Computed values

Crystal & Symmetry & Functional & Result \\
\hline
LaRhNiSi$_2$ & I$\bar{4}$m2 & MACE-MPA-0 (machine-learned potential) & elastic constant C44 69.11 GPa; Poisson's ratio (Hill average) 0.291; longitudinal speed of sound in a polycrystal 5.099 km/s; transverse speed of sound in a polycrystal 2.768 km/s; elastic Debye temperature 356.5 K \\
Y$_4$Zn$_3$Ga & R$\bar{3}$m & PET-OMat-S (machine-learned potential) & elastic constant C44 30.66 GPa; highest zone-centre vibration of the computed cell 154.2 cm⁻¹; Poisson's ratio (Hill average) 0.250; longitudinal speed of sound in a polycrystal 4.301 km/s; transverse speed of sound in a polycrystal 2.482 km/s; elastic Debye temperature 288.9 K \\
ZrTa2WC4 & R3m & MACE-MPA-0 (machine-learned potential) & elastic constant C44 223.5 GPa; Poisson's ratio (Hill average) 0.273; longitudinal speed of sound in a polycrystal 6.968 km/s; transverse speed of sound in a polycrystal 3.895 km/s; elastic Debye temperature 574.1 K \\
ordered Cd$_{0.5}$Zn$_{0.5}$Te & I$\bar{4}$2d & PET-OMat-S (machine-learned potential) & elastic constant C44 23.72 GPa; Poisson's ratio (Hill average) 0.301; longitudinal speed of sound in a polycrystal 3.340 km/s; transverse speed of sound in a polycrystal 1.782 km/s; elastic Debye temperature 185.2 K \\